We ran LAK on r2SCAN geometries on bulk GaSb (F-43m) in which 1.56% of the antimony sites are occupied by tellurium (impurity density 2.7×10²⁰ cm⁻³) (periodic array of neutral dopants, at the undoped r2SCAN+rVV10 lattice, no spin-orbit coupling) (remark: the same calculation in HSE06 missed its lab check) and found that its calculated change in the band gap on doping (between the host-like band edges) is -0.046 eV.
When O-vacancy defect in low-density a-InGaZnO4 (5.53 g cm⁻³) is calculated with DD-PBE0 (remark: a learned potential made the glass; not checked against measurements; in r2SCAN it would probably ionise first at most sites; a larger cell would probably lower r2SCAN's barrier at most sites), the standard deviation over sites of the lowest single-hop barrier (charge 0, the vacancy moves) is 0.79 eV.
When cation-codoped polar orthorhombic Hf0.5Zr0.5O2 containing Al (6.25% of cation sites) and Ta (6.25% of cation sites) ((001) film at -2% biaxial strain, one quasi-random Hf14Zr14Al2Ta2O64 cell, uniform polarization reversal with oxygen crossing the cation planes, through Pbcm) is calculated with r2SCAN+rVV10 (remark: not checked against measurements), the switching barrier is 126.7 meV per formula unit, the energy of the reversed state relative to the start, with the dopants left in place is 2.4 meV per formula unit and the spontaneous polarization (half the charge switched along c) is 70.5 μC/cm².
When the aqueous cleavage of the Si-Si bond of Si(OH)-Si at a corner of a ten-atom cage cut from silicon and capped with H, as on a (111) face (a cluster model of silicon) by water (helped by H3PO4) (3 further explicit waters, etchant at 1 mol/L, associative path) is calculated with ωB97M-V/SMD//B3LYP-D4 (remark: this method missed its lab check), the electronic energy of the reactant complex relative to the separated reactants is -52.1 kJ/mol, the electronic energy of the first transition state relative to the separated reactants (Si-O forms and H transfer) is 40.7 kJ/mol, the electronic energy of the first intermediate relative to the separated reactants (adduct) is 43.3 kJ/mol, the electronic energy of the second intermediate relative to the separated reactants (with the bond broken and a new group on the center) is 57.1 kJ/mol, the electronic energy of the third transition state relative to the separated reactants (2 H transfers) is 60.1 kJ/mol and the electronic energy of the product complex relative to the separated reactants is -109.2 kJ/mol.
When an Ir atom occupying a Ga lattice site (Ir_Ga) in wurtzite gallium nitride (space group P6_3mc) (charge +1, spin 1/2, about Cs symmetry, nucleus: N with 3 Ga at 1.94 to 1.99 Å and 1 Ir at 1.99 Å, 1.99 Å from the atom with the most spin, mean of 2 alike) is calculated with PBEsol on HSE06 geometries, the isotropic ¹⁴N hyperfine coupling a is 13.3 MHz, the axial ¹⁴N hyperfine coupling b (A∥ = a + 2b) is 6.03 MHz, the quadrupole coupling eQVzz/h of ¹⁴N is 1.00 MHz and the net spin on the atom (in its Voronoi cell) is 0.122 electrons.
We ran HSE06 ΔSCF on r2SCAN geometries on an O atom (of a hydroxyl; neighbours Ga at 1.87 Å (which has 4 O), Zn at 2.03 Å (4 O); H at 0.976 Å; 0.98 Å from the defect) at interstitial H (charge -1; as a hydroxyl; nearest metals Ga at 2.3 Å, Zn at 2.4 Å, Ga at 2.6 Å, Ga at 2.7 Å and Zn at 2.8 Å) in Ga-Zn-O in the amorphous phase (Ga:Zn at. ratio 1:2) (remark: a learned potential made the glass; it may ionize in a larger cell; metals trap two of the electrons, and in HSE06 such forms are almost never as stable as charge +1; without the cell's charged background, about 0.2 eV higher per unit of positive charge) and found that its core-level O 1s binding-energy shift (relative to its element's mean in the defect-free film) is 1.17 eV.
When a Pt atom occupying a La lattice site (Pt_La) in bixbyite lanthana (on the 24d site with 6 O neighbours at a mean 2.45 Å) is calculated with G₀W₀@r2SCAN + r2SCAN relaxation energies (remark: spin-orbit coupling matters here, and is left out; less sure for a partly filled d or f shell; r2SCAN misplaces the host's 4f levels; the host's gap may be too narrow; not converged with the cell's size; not checked against measurements), the transition level above valence band (+2/+1) is 1.44 eV and the transition level above valence band (-1/-3) is 3.25 eV.
When Si3H8* scission to SiH3SiH2SiH2* + H* on Si-terminated IrSi (011) (axis convention b < a < c) precovered by 5.1 F nm⁻² (1.57 nm² cell) is calculated with rev-vdW-DF2 (remark: this method missed its lab check on clean surfaces' barriers; the clean surface's value is doubtful), the energy of the transition state less that on the clean surface, both relative to the gas is -0.15 eV.
We ran LC-ωPBE-D3(BJ)/SMD//B3LYP-D4 on OH⁻-mediated Al–P bond scission in the AlP model cluster Al(OH)2(H2O)-PH2 in water (3 further explicit waters, etchant at 1 mol/L, hydrolysis) (remark: this method missed its lab check; in ωB97M-V/SMD it lies below a neighboring minimum, so is no barrier from that side; includes the metal's uptake of water; the metal may hold too few waters) and found that its Gibbs energy of the second transition state relative to the separated reactants (H transfer, 25 °C) is -50.3 kJ/mol.
We ran PBEsol on r2SCAN geometries on La diffusing by the vacancy mechanism in tantalum diboride (space group P6/mmm) (on Ta's site, paired with a vacancy of Ta) (remark: not checked against measurements; activation energies built on it missed their lab check) and found that its migration barrier (within the (001) plane) is 6.20 eV, its upper bound on the migration barrier (in all three dimensions) is 9.29 eV and its top of the highest hop in which the guest moves (above the lowest guest-vacancy pair) is 4.23 eV.
When an O atom (bonded to 3 In; 2.88 Å from the defect) at an O vacancy holding two H (charge 0; as two H on metals; the missing O was bonded to 3 In and 1 Ga; nearest metals In at 1.9 Å, In at 2.1 Å, Ga at 2.4 Å, In at 2.5 Å and In at 3.9 Å) in In-Ga-O in the amorphous phase (In:Ga at. ratio 1:1) is calculated with r2SCAN (remark: not checked against measurements; a learned potential made the glass; with the core hole its sign may differ), the initial-state O 1s binding-energy shift (relative to its element's mean in the defect-free film) is 0.00 eV and the initial-state O 1s binding-energy shift (relative to the same atom without the defect) is -0.18 eV.
We ran PBEsol on the Sn impurity on the (111) surface of rhodium metal (space group Fm-3m) (unreconstructed, with the B step (close-packed, with a triangular microfacet), on the vicinal (332) surface with terraces 12.3 Å wide, one Sn per 8.0 Å of step, with Sn in place of a step-edge Rh atom) (remark: converged only to about 0.04 eV) and found that its change in the work function from the clean surface's is 0.01 eV.
We ran r2SCAN on the Co-for-Al substitution at the Σ11 (113) symmetric [1-10] tilt GB in Al3Sc (L1_2) (substituting for Al 3.8 Å from the boundary plane, one solute atom per 1.11 nm²) (remark: not checked against measurements) and found that its segregation energy from a substitutional site in bulk Al3Sc (negative if bound) is 0.17 eV.
We ran RPBE on r2SCAN geometries on the recoil ejection of H from the surface of clean Mo(110) surface after addition of 21.5 H/nm² (kick along the outward normal to the H atom, which has 2 H-Mo bonds to the surface and is outermost, 0.84 nm² cell at 0 K) (remark: the same calculation in r2SCAN missed its lab check on differences between elements' cohesive energies) and found that its frozen-atom removal energy (to take neutral H far away with every atom frozen) is 2.42 eV.
When near-interface O interstitial in HfO2/Ge(001) (1.1 Å into the Ge from interface 1, the upper (001) face of Ge against HfO2, bonded to 2 Ge at charge +2, bonded to 1 Ge + 1 Hf at charge -2, Fermi level at the VBM of Ge, against O2 molecules) is calculated with r2SCAN (remark: one site in one model; includes a wider rearrangement of the stack; its rebonding leaves an atom further out short of a bond; not converged with the cell's size; its depth differs with its charge; not checked against measurements), the formation energy (charge -1) is -1.46 eV and the formation energy (charge -2) is -1.18 eV.
We ran r2SCAN+rVV10 on the band of the bend of OH bonded to Si and Sn (one mode per cell) at the reacting site before the step Sn-O-H* + HfCl4 → Sn-O-HfCl3* + HCl (earlier: SnCl4 binds at O-H and loses Cl as HCl, then H2O replaces the grafted group's Cl with OH, releasing HCl (three times)) on hydroxylated α-cristobalite SiO2(101) (single silanols, 4.9 OH/nm²) (1.6 nm² cell) (remark: such values missed their lab check in r2SCAN+rVV10) and found that its harmonic wavenumber is 1021 cm-1.
When OH adsorbate on a bare m-WO3(001) slab (coverage 0.92 per nm², intact) is calculated with RPBE-D3//r2SCAN+rVV10 (remark: not checked against measurements), the adsorption energy (negative if bound) is -0.68 eV.
When the reaction Ga(CH3)3(g) → Ga(CH3)2* + CH3* (dissociative adsorption; Ga(CH3)2 goes to the N atom and CH3 to the In atom) at two bonded surface atoms (bare In and bare N) on clean GaN(10-10) (1.32 nm² cell) is calculated with r2SCAN+rVV10, the zero-point correction to the adsorption energy before reaction is 0.05 eV and the zero-point correction to the reaction energy (from the separated reactants to the product) is 0.07 eV.
When an N atom (in C12H29N3Ta; bonded to C and Ta) of the adsorbed product of the step O-H* + Ta(NtBu)(NEt2)3 → O-Ta(NtBu)(NEt2)2* + HNEt2 on hydroxylated monoclinic HfO2(001), with 7.6 bridging OH per nm² (coverage 0.95 per nm²) is calculated with r2SCAN+rVV10 (remark: the product may have lower forms), the bond length N-C is 1.44 Å, the bond length N-Ta is 1.78 Å and the height above the adsorbate-free surface's top heavy atom is 2.2 Å.
When the gas-phase oxidative addition Ni(CO)3 + PH3 → NiH(PH2)(CO)3 is calculated with transition-state theory with Eckart tunneling on ωB97M-V//ωB97X-D3(BJ) (remark: this method missed its lab check on rates; a far lower saddle may exist; may be far slower at low pressure), the log10 of the rate constant in cm³ molecule⁻¹ s⁻¹ (100 °C, high-pressure limit) is -30.2, the log10 of the rate constant in cm³ molecule⁻¹ s⁻¹ (200 °C, high-pressure limit) is -26.6, the log10 of the rate constant in cm³ molecule⁻¹ s⁻¹ (300 °C, high-pressure limit) is -24.2 and the log10 of the rate constant in cm³ molecule⁻¹ s⁻¹ (400 °C, high-pressure limit) is -22.5.
When an extra Ni atom in amorphous SiO2 with one OH group to six Si (charge +1, mean over cells) is calculated with DD-PBE0 on r2SCAN geometries (remark: not checked against measurements; the glass is a bond-switching model), the barrier to migrate 10 Å from its lowest site is 1.02 eV.
We ran HSE06 on an Al vacancy near the interface of a Si3N4 layer on the polar faces of Al0.25Ga0.75N (5.8 Å into the Al0.25Ga0.75N from interface 1, the metal face, (0001), of Al0.25Ga0.75N against Si3N4, at a site bonded to 4 N) (remark: one site in one model; the defect moves or rebonds away from this site; this method missed its lab check) and found that its transition level above valence band of amorphous Si3N4 (+3/0) is 0.15 eV and its transition level below conduction band of amorphous Si3N4 (+3/0) is 4.29 eV.
We ran harmonic transition-state theory on rev-vdW-DF2 on the elementary reaction SiH3N(CH3)2* → SiH2N(CH3)2* + H* on Si-terminated WSi2(112) (tetragonal phase) at a preadsorbed Si coverage of 14.5 nm⁻² (1.24 nm² cell) (remark: this method missed its lab check on clean surfaces' barriers; the search may have missed a lower arrangement of the layer; may be too fast, as any rise to the separated fragments isn't counted) and found that its log10 of the forward rate constant in s⁻¹ (200 °C) is 5.5, its log10 of the forward rate constant in s⁻¹ (300 °C) is 6.8, its log10 of the forward rate constant in s⁻¹ (400 °C) is 7.6 and its log10 of the reaction probability per collision from the gas (300 °C) is -2.0.
We ran r2SCAN+rVV10 on the etch step HCl(g) → Cl (on 1 Pt) + H (on 1 O) (HCl splitting its H-Cl bond, starting over Pt and O) on platinum(111) with one-quarter monolayer of oxygen in fcc hollows (2×2) (1.07 nm² cell) (remark: its electronic state is in doubt) and found that its zero-point correction to the activation barrier (from the adsorbed state) is -0.05 eV, its zero-point correction to the transition-state energy (relative to the separated reactants) is -0.01 eV, its zero-point correction to the adsorption energy before reaction is 0.05 eV and its zero-point correction to the reaction energy (from the separated reactants to the product) is 0.14 eV.
We ran r2SCAN on an O atom (bonded to 2 In and 1 Zn; to 2 In, 1 Ga and 1 Zn without the defect; 3.25 Å from the defect) at an O vacancy holding two H (charge +2; as one H on metal and a hydroxyl; the missing O was bonded to 3 In and 1 Zn; nearest metals Zn at 1.9 Å, In at 2.1 Å, In at 2.2 Å, Ga at 3.7 Å and In at 3.8 Å) in amorphous mixed oxide of indium, gallium and zinc in the atomic proportions 2:1:2 (remark: such values missed their lab check; a learned potential made the glass; the sign means little, as η is near 1) and found that its quadrupole coupling C_Q of ¹⁷O is -3.70 MHz and its field-gradient asymmetry η is 0.92.
When a C atom (bonded to H, 2 C and Co; one of 5 alike) of intact adsorbed CoCp(CO)2 on clean RuAl(110) surface (coverage 1.00 per nm²) is calculated with r2SCAN ΔSCF on r2SCAN+rVV10 geometries (remark: not checked against measurements), the initial-state part of the C 1s shift (relative to C bonded to H, 2 C and Co in gaseous CoCp(CO)2, after adding the adsorbate-free surface's work function) is 0.70 eV.
When an O atom (neighbours Ga at 1.89 Å (which has 4 O), Ga at 1.89 Å (3 O), In at 2.18 Å (5 O); 2.8 Å from the defect) at interstitial H (charge -1; as H on metal; nearest metals Ga at 1.6 Å, Ga at 2.2 Å, Ga at 2.6 Å, In at 2.8 Å and Ga at 3.1 Å) in amorphous In-Ga oxide (In:Ga = 1:2) is calculated with LAK on r2SCAN geometries (remark: such values missed their lab check; a learned potential made the glass; usually not the lowest form at this charge), the quadrupole coupling C_Q of ¹⁷O is 3.27 MHz and the field-gradient asymmetry η is 0.42.
When an additional N atom in a-Ti35Al15N50 (in one cell, at the highest saddle of the easiest endless path, with nearby atoms Al 1.87, Ti 1.91, Ti 1.91, Ti 2.19 Å away, without zero-point energy) is calculated with r2SCAN (remark: not checked against measurements; exchange with the host's own atoms wasn't searched, and may be easier; for H in metallic glasses such barriers are mostly above the measured ones; a learned potential made the glass), the activation energy of permeation (per atom, from N2 gas) is 0.67 eV and the activation energy of diffusion is 3.18 eV.
We ran HSE06 on a Cr atom occupying a Si lattice site (Cr_Si) in sinoite (disilicon dinitride oxide) (charge -2, spin 2, about C1 symmetry, nucleus: Si with 1 O at 1.65 Å and 3 N at 1.65 to 1.76 Å, 3.03 Å from the atom with the most spin) (remark: the isotropic part lacks core polarization) and found that its isotropic ²⁹Si hyperfine coupling a is -5.37 MHz and its axial ²⁹Si hyperfine coupling b (A∥ = a + 2b) is -0.48 MHz.
When interstitial H in the near-interface region of the Al2O3/In-terminated InP(001) system (6.1 Å into the InP from interface 2, the lower cation-terminated (001) face of InP against Al2O3, bonded to 1 P at charge +1, bonded to 1 In at charge -1) is calculated with r2SCAN (remark: one site in one model; a metastable level in HSE06; its depth differs with its charge; the same calculation in HSE06 missed its lab check), the transition level above valence band of InP (0/-1) is 0.82 eV.
We ran PBEsol + Landauer transport on the fcc Cu(111) / 15.1 O atoms per nm² / fcc Cu(111) junction (listed from the bottom up, close-packed rows parallel, the two leads aligned) (remark: the same calculation in r2SCAN missed its lab check on sharp joins of pure metals; an idealized interface) and found that its specific resistance is 2.09 fΩ m², its mean electron reflection probability is 70.0 % and its Landauer conductance per area is 0.3345 ×10¹⁵ S/m².
We ran binary-encounter-Bethe (BEB) theory on G0W0 levels//ωB97X-D3(BJ) on gaseous dmap (name: 1-dimethylamino-2-propoxyl radical) (remark: not checked against measurements) and found that its total electron-impact ionization cross section at 10 eV is 0.234 Å², its total electron-impact ionization cross section at 12 eV is 0.738 Å², its total electron-impact ionization cross section at 15 eV is 2.15 Å², its total electron-impact ionization cross section at 20 eV is 6.03 Å², its total electron-impact ionization cross section at 30 eV is 12.0 Å² and its total electron-impact ionization cross section at 50 eV is 17.2 Å².